{"compound": "Bi2Sb2C3H6Te5Cl2", "space_group": "P-1", "method": "rev-vdW-DF2", "magnetic moment [μB per atom]": 0.00}